Simulation summary

Task: estimate the Boltzmann equation in the hybrid HSE06, with Rh's mass set to 27 result for CrRhF6 (R-3) (temperature: 300, mass of: Rh, mass: 27.0) (remark: without scattering by spins).
Answer: ⟨κ_l⟩ (300 K, BTE, HSE06, one element assigned a different mass) 19.13 W/(m·K), κ_L along the highest-κ_L direction with one element's mass modified (BTE, HSE06, 300 K) 25.28 W/(m·K), lattice thermal conductivity along the least conductive direction at 300 K (BTE, HSE06, atomic mass of one element changed) 16.06 W/(m·K), lattice thermal conductivity anisotropy ratio κ_max/κ_min at 300 K (BTE, HSE06, one element's mass changed) 1.57, HSE06-BTE mean phonon thermal conductivity κ_ph at 300 K with no isotope disorder and the mass of one element substituted 19.15 W/(m·K) and lattice thermal conductivity along the a axis at 300 K from the Boltzmann transport equation using HSE06, with the mass of one element altered 16.06 W/(m·K)

Q: What does Boltzmann equation in the hybrid HSE06, with Co's mass set to 69.7 give for Co2Al4O9 (P-3c1) (temperature: 300, mass of: Co, mass: 69.7)?
A: The ⟨κ_l⟩ (300 K, BTE, HSE06, one element assigned a different mass) is 33.18 W/(m·K), the κ_L along the highest-κ_L direction with one element's mass modified (BTE, HSE06, 300 K) is 33.34 W/(m·K), the lattice thermal conductivity along the least conductive direction at 300 K (BTE, HSE06, atomic mass of one element changed) is 32.85 W/(m·K), the lattice thermal conductivity anisotropy ratio κ_max/κ_min at 300 K (BTE, HSE06, one element's mass changed) is 1.01, the HSE06-BTE mean phonon thermal conductivity κ_ph at 300 K with no isotope disorder and the mass of one element substituted is 33.42 W/(m·K) and the mean frequency-normalised phonon broadening at 300 K from HSE06 Boltzmann transport with one element's atomic mass artificially changed is 0.55 %.

Task: estimate the Boltzmann equation in the hybrid HSE06, with Ge's mass set to 118.7 result for SnGeO4 (Cmmm) (temperature: 300, grain: 20, mass of: Ge, mass: 118.7).
Answer: ⟨κ_l⟩ (300 K, BTE, HSE06, one element assigned a different mass) 31.52 W/(m·K), κ_L along the highest-κ_L direction with one element's mass modified (BTE, HSE06, 300 K) 36.96 W/(m·K), lattice thermal conductivity along the least conductive direction at 300 K (BTE, HSE06, atomic mass of one element changed) 26.57 W/(m·K), lattice thermal conductivity anisotropy ratio κ_max/κ_min at 300 K (BTE, HSE06, one element's mass changed) 1.39, HSE06-BTE mean phonon thermal conductivity κ_ph at 300 K with no isotope disorder and the mass of one element substituted 32.93 W/(m·K) and mean frequency-normalised phonon broadening at 300 K from HSE06 Boltzmann transport with one element's atomic mass artificially changed 1.12 %

Task: estimate the Boltzmann equation in the hybrid HSE06, with Ga's mass set to 27 result for delafossite copper(I) gallium oxide (R-3m) (temperature: 300, mass of: Ga, mass: 27.0).
Answer: ⟨κ_l⟩ (300 K, BTE, HSE06, one element assigned a different mass) 38.69 W/(m·K), κ_L along the highest-κ_L direction with one element's mass modified (BTE, HSE06, 300 K) 52.68 W/(m·K), lattice thermal conductivity along the least conductive direction at 300 K (BTE, HSE06, atomic mass of one element changed) 31.69 W/(m·K), lattice thermal conductivity anisotropy ratio κ_max/κ_min at 300 K (BTE, HSE06, one element's mass changed) 1.66, HSE06-BTE mean phonon thermal conductivity κ_ph at 300 K with no isotope disorder and the mass of one element substituted 39.39 W/(m·K) and mean frequency-normalised phonon broadening at 300 K from HSE06 Boltzmann transport with one element's atomic mass artificially changed 1.40 %

Q: What does Boltzmann equation in the hybrid HSE06, with Zn's mass set to 28 give for ZnSi8S (R3m) (temperature: 300, mass of: Zn, mass: 28.0)?
A: The ⟨κ_l⟩ (300 K, BTE, HSE06, one element assigned a different mass) is 31.33 W/(m·K), the κ_L along the highest-κ_L direction with one element's mass modified (BTE, HSE06, 300 K) is 37.21 W/(m·K), the lattice thermal conductivity along the least conductive direction at 300 K (BTE, HSE06, atomic mass of one element changed) is 19.57 W/(m·K), the lattice thermal conductivity anisotropy ratio κ_max/κ_min at 300 K (BTE, HSE06, one element's mass changed) is 1.90, the HSE06-BTE mean phonon thermal conductivity κ_ph at 300 K with no isotope disorder and the mass of one element substituted is 32.52 W/(m·K) and the mean frequency-normalised phonon broadening at 300 K from HSE06 Boltzmann transport with one element's atomic mass artificially changed is 0.66 %.

Q: What does Boltzmann equation in the hybrid HSE06, with Te's mass set to 183.8 give for Ba2CuTeO6 (Cmc21) (temperature: 300, mass of: Te, mass: 183.8) (remark: without scattering by spins)?
A: The ⟨κ_l⟩ (300 K, BTE, HSE06, one element assigned a different mass) is 1.87 W/(m·K), the κ_L along the highest-κ_L direction with one element's mass modified (BTE, HSE06, 300 K) is 2.31 W/(m·K), the lattice thermal conductivity along the least conductive direction at 300 K (BTE, HSE06, atomic mass of one element changed) is 1.50 W/(m·K), the lattice thermal conductivity anisotropy ratio κ_max/κ_min at 300 K (BTE, HSE06, one element's mass changed) is 1.55, the HSE06-BTE mean phonon thermal conductivity κ_ph at 300 K with no isotope disorder and the mass of one element substituted is 1.88 W/(m·K) and the lattice thermal conductivity along the a axis at 300 K from the Boltzmann transport equation using HSE06, with the mass of one element altered is 2.31 W/(m·K).

Task: estimate the Boltzmann equation in the hybrid HSE06, with Cl's mass set to 79.9 result for nickel(II) chlorate (P21/c) (temperature: 300, mass of: Cl, mass: 79.9) (remark: without scattering by spins).
Answer: ⟨κ_l⟩ (300 K, BTE, HSE06, one element assigned a different mass) 2.21 W/(m·K), κ_L along the highest-κ_L direction with one element's mass modified (BTE, HSE06, 300 K) 2.99 W/(m·K), lattice thermal conductivity along the least conductive direction at 300 K (BTE, HSE06, atomic mass of one element changed) 1.45 W/(m·K), lattice thermal conductivity anisotropy ratio κ_max/κ_min at 300 K (BTE, HSE06, one element's mass changed) 2.06, HSE06-BTE mean phonon thermal conductivity κ_ph at 300 K with no isotope disorder and the mass of one element substituted 2.22 W/(m·K) and lattice thermal conductivity along the a axis at 300 K from the Boltzmann transport equation using HSE06, with the mass of one element altered 2.98 W/(m·K)

Q: What does Boltzmann equation in the hybrid HSE06, with Zn's mass set to 9 give for ZnHfN2 (P3m1) (temperature: 300, mass of: Zn, mass: 9.0)?
A: The ⟨κ_l⟩ (300 K, BTE, HSE06, one element assigned a different mass) is 17.69 W/(m·K), the κ_L along the highest-κ_L direction with one element's mass modified (BTE, HSE06, 300 K) is 18.66 W/(m·K), the lattice thermal conductivity along the least conductive direction at 300 K (BTE, HSE06, atomic mass of one element changed) is 15.75 W/(m·K), the lattice thermal conductivity anisotropy ratio κ_max/κ_min at 300 K (BTE, HSE06, one element's mass changed) is 1.18, the HSE06-BTE mean phonon thermal conductivity κ_ph at 300 K with no isotope disorder and the mass of one element substituted is 17.83 W/(m·K) and the mean frequency-normalised phonon broadening at 300 K from HSE06 Boltzmann transport with one element's atomic mass artificially changed is 2.26 %.

Task: estimate the Boltzmann equation in the hybrid HSE06, with Rh's mass set to 27 result for Ag2RhIrS4 (P-3m1) (temperature: 300, mass of: Rh, mass: 27.0).
Answer: ⟨κ_l⟩ (300 K, BTE, HSE06, one element assigned a different mass) 25.29 W/(m·K), κ_L along the highest-κ_L direction with one element's mass modified (BTE, HSE06, 300 K) 29.83 W/(m·K), lattice thermal conductivity along the least conductive direction at 300 K (BTE, HSE06, atomic mass of one element changed) 16.20 W/(m·K), lattice thermal conductivity anisotropy ratio κ_max/κ_min at 300 K (BTE, HSE06, one element's mass changed) 1.84, HSE06-BTE mean phonon thermal conductivity κ_ph at 300 K with no isotope disorder and the mass of one element substituted 25.75 W/(m·K) and mean frequency-normalised phonon broadening at 300 K from HSE06 Boltzmann transport with one element's atomic mass artificially changed 1.26 %

Q: What does Boltzmann equation in the hybrid HSE06, with S's mass set to 79 give for zinc-blende beryllium monosulfide (temperature: 300, mass of: S, mass: 79.0)?
A: The ⟨κ_l⟩ (300 K, BTE, HSE06, one element assigned a different mass) is 178.72 W/(m·K), the κ_L along the highest-κ_L direction with one element's mass modified (BTE, HSE06, 300 K) is 178.72 W/(m·K), the lattice thermal conductivity along the least conductive direction at 300 K (BTE, HSE06, atomic mass of one element changed) is 178.72 W/(m·K), the lattice thermal conductivity anisotropy ratio κ_max/κ_min at 300 K (BTE, HSE06, one element's mass changed) is 1.00, the HSE06-BTE mean phonon thermal conductivity κ_ph at 300 K with no isotope disorder and the mass of one element substituted is 308.27 W/(m·K) and the mean frequency-normalised phonon broadening at 300 K from HSE06 Boltzmann transport with one element's atomic mass artificially changed is 0.19 %.

Task: estimate the Boltzmann equation in the hybrid HSE06, with S's mass set to 79 result for ErHS (P-6m2) (temperature: 300, grain: 20, mass of: S, mass: 79.0).
Answer: ⟨κ_l⟩ (300 K, BTE, HSE06, one element assigned a different mass) 27.03 W/(m·K), κ_L along the highest-κ_L direction with one element's mass modified (BTE, HSE06, 300 K) 29.27 W/(m·K), lattice thermal conductivity along the least conductive direction at 300 K (BTE, HSE06, atomic mass of one element changed) 22.56 W/(m·K), lattice thermal conductivity anisotropy ratio κ_max/κ_min at 300 K (BTE, HSE06, one element's mass changed) 1.30, HSE06-BTE mean phonon thermal conductivity κ_ph at 300 K with no isotope disorder and the mass of one element substituted 30.15 W/(m·K) and mean frequency-normalised phonon broadening at 300 K from HSE06 Boltzmann transport with one element's atomic mass artificially changed 0.27 %

Task: estimate the Boltzmann equation in the hybrid HSE06, with Na's mass set to 204 result for NaAuS (C2/m) (temperature: 300, mass of: Na, mass: 204.0) (remark: relaxed again to an a axis 9% longer than its try's).
Answer: ⟨κ_l⟩ (300 K, BTE, HSE06, one element assigned a different mass) 0.64 W/(m·K), κ_L along the highest-κ_L direction with one element's mass modified (BTE, HSE06, 300 K) 0.88 W/(m·K), lattice thermal conductivity along the least conductive direction at 300 K (BTE, HSE06, atomic mass of one element changed) 0.49 W/(m·K), lattice thermal conductivity anisotropy ratio κ_max/κ_min at 300 K (BTE, HSE06, one element's mass changed) 1.79, HSE06-BTE mean phonon thermal conductivity κ_ph at 300 K with no isotope disorder and the mass of one element substituted 0.64 W/(m·K) and mean frequency-normalised phonon broadening at 300 K from HSE06 Boltzmann transport with one element's atomic mass artificially changed 6.00 %